| crystal | symmetry | case | method | remark | formation enthalpy [eV] |
|---|---|---|---|---|---|
| MgLa₂Ge₂ | P4/mbm | V(Ge) (q = 0), 30-atom cell, from the pure elements | DFT (PBEsol) | - | 2.42 |
| CsCu₃S₂ | P3̄m1 | V(Cs) (q = 0), 36-atom cell, from the pure elements | DFT-LDA | doubtful: it includes the strain energy of another functional's geometry | 3.49 |
| Pt₂NiZn | P4/mmm | Hᵢ (q = 0), 32-atom cell, from the pure elements | PET-OMat-S (machine-learned potential) | - | 0.38 |
| Au8Al | C2/m | neutral Au vacancy (site 1 of 3), 27-atom cell, Au-rich | HSE06 hybrid DFT | doubtful: it includes the strain energy of another functional's geometry | 0.32 |
| In₃Ga₄P₅As₂ | Cm | Fᵢ (q = 0), 42-atom cell, from the pure elements | DFT-LDA | doubtful: it includes the strain energy of another functional's geometry | -1.84 |
| TaNbPd | P4/nmm | V(Ta) (q = 0), 24-atom cell, from the pure elements | r2SCAN+SOC | doubtful: it includes the strain energy of another functional's geometry | 3.06 |
| FeIrO₄ | I4₁md | V(O) (q = 0) (next to 1 Fe and 2 Ir), 24-atom cell, from the pure elements | mBEEF | doubtful: it includes the strain energy of another functional's geometry | 3.61 |
| ordered Mg₀.₅Zn₀.₅Sc | P4mm | Nᵢ (q = 0), 32-atom cell, from the pure elements | r2SCAN meta-GGA | - | -3.72 |
| BaPt₄Pd₈ | C2/m | Pdᵢ (q = 0), 26-atom cell, from the pure elements | MS-B86bl | doubtful: it includes the strain energy of another functional's geometry | 1.46 |
| Mg4Pt5Al | P4/mmm | neutral Mg-on-Al antisite, 40-atom cell, from the pure elements | DFT (PBEsol) | - | 0.42 |
| CaPtSn | P31m | Cᵢ (q = 0), 27-atom cell, from the pure elements | HSE06 hybrid DFT | doubtful: it includes the strain energy of another functional's geometry | 2.83 |
| NbRuCoAl | P4mm | V(Al) (q = 0) (site 2 of 3), 48-atom cell, from the pure elements | DFT (PBEsol) | not the ground state | 3.56 |